Formula & Space group & System & Method & Remark & Result \\
\hline
tetragonal ordered Hf0.5Ti0.5S2 & I-4, #82 & - & GW (G0W0 from PBE) & - & computed E_g 3.01 eV \\
cubic InCuNi2 & Fm-3m, #225 & - & GGA-PBEsol & - & frequency of the lowest Γ-point optical mode (negative values denote imaginary frequencies) 165.9 cm-1 \\
cubic Zn4P6N12O & I-43m, #217 & - & LDA & - & computed E_g 3.32 eV \\
Cr3W3Ge2 & R32 & - & r2SCAN+rVV10 & - & average DOS within approximately ±0.2 eV of the Fermi level 0.611 states/eV per atom \\
monoclinic MoBr4 & C2/m, #12 & - & rVV10 & - & V/N 27.6 A^3/atom \\
monoclinic C4H5N2O3P & P2_1/c, #14 & at 3 GPa & r²SCAN & doubtful & hole effective mass m_h* harmonically averaged over directions 2.398 m_e \\
monoclinic MnFe2 & C2/m, #12 & - & HSE06 & doubtful: it includes the strain energy of another functional's geometry & formation enthalpy 0.75 eV atom⁻¹ \\
hexagonal Ga3PdCa3Ge2 & P-62m, #189 & +1% biaxial strain in the (0001) plane & r²SCAN & - & computed E_g 0.00 eV \\
tetragonal Ru8Si & I4/mmm, #139 & - & MACE-MPA-0 (machine-learned potential) & - & G_Hill 130.8 GPa; E_VRH 337.6 GPa; elastic stiffness c11 424.9 GPa; elastic stiffness c12 175.4 GPa; elastic stiffness c13 196.0 GPa; elastic stiffness c33 442.4 GPa \\
monoclinic NbLaBa2O6 & C2/m, #12 & +3% uniaxial strain along [010] & B1WC & - & computed minimum direct energy gap 4.556 eV \\
rhombohedral Pb3WS4Se4 & R3m, #160 & - & SCAN & - & reflectance R at λ = 589 nm 37.07 %; optical constant n at 589 nm 3.391; extinction coefficient k at 589 nm 1.508; optical constant n at 193 nm 1.371; extinction coefficient k at 193 nm 1.917 \\
Ga2TaSbO8 & Cmmm & at 9 GPa & HSE06 & - & V/N 10.4 A^3/atom \\